First-principles data

- Ta2Pd9Au in P4/mmm, neutral Pd vacancy (site 4 of 4), 24-atom cell: r²SCAN mean outward displacement of first-shell atoms from the defect site -0.034 Å, displacement d_max of the most displaced host atom 0.110 Å
- Hf4CuS8 in I-4m2, neutral vacancy on the S sublattice (3-fold site), 26 atoms per supercell: r²SCAN (remark: doubtful: the cell's symmetry or starting geometry may have kept it from a lower structure) mean outward displacement of first-shell atoms from the defect site 0.331 Å, displacement d_max of the most displaced host atom 0.355 Å
- SnGe2Si7 in Imm2, neutral Si-on-Ge antisite (next to 2 Si and 2 Sn), 50-atom cell: r²SCAN mean outward displacement of first-shell atoms from the defect site -0.033 Å, displacement d_max of the most displaced host atom 0.035 Å
- MgInAl in P4/nmm, neutral Al-on-In antisite defect, 54 atoms per supercell: r²SCAN mean outward displacement of first-shell atoms from the defect site -0.060 Å, displacement d_max of the most displaced host atom 0.162 Å
- Pt2Ni12Si7 in P-6, neutral vacancy on the Pt sublattice (site 1 of 2), 42 atoms per supercell: r²SCAN mean outward displacement of first-shell atoms from the defect site -0.018 Å, displacement d_max of the most displaced host atom 0.031 Å
- Fr2RbGaF6 in Fm-3m, neutral Fr vacancy, 30-atom cell: r²SCAN mean outward displacement of first-shell atoms from the defect site 0.078 Å, displacement d_max of the most displaced host atom 0.138 Å
- K2AuBr4 in P4/mmm, neutral vacancy on the K sublattice, 28 atoms per supercell: r²SCAN mean outward displacement of first-shell atoms from the defect site 0.065 Å, displacement d_max of the most displaced host atom 0.159 Å
- covellite copper(II) sulphide, neutral vacancy on the Cu sublattice (4-fold site), 36 atoms per supercell: r²SCAN mean outward displacement of first-shell atoms from the defect site 0.029 Å, displacement d_max of the most displaced host atom 0.096 Å
- Li2InAlSe4 in I-42m, neutral In vacancy, 40-atom cell: r²SCAN mean outward displacement of first-shell atoms from the defect site -0.499 Å, displacement d_max of the most displaced host atom 0.985 Å
- Y2CoNi3Ga4 in P-4m2, neutral vacancy on the Ni sublattice (4-fold site), 30 atoms per supercell: r²SCAN mean outward displacement of first-shell atoms from the defect site -0.263 Å, displacement d_max of the most displaced host atom 0.332 Å
- LaCuO3 in P2_1/c, neutral vacancy on the Cu sublattice, 40 atoms per supercell: r²SCAN mean outward displacement of first-shell atoms from the defect site 0.208 Å, displacement d_max of the most displaced host atom 0.530 Å
- Ba2CaPt7B2 in C2/m, neutral B vacancy, 36-atom cell: r²SCAN mean outward displacement of first-shell atoms from the defect site -0.005 Å, displacement d_max of the most displaced host atom 0.141 Å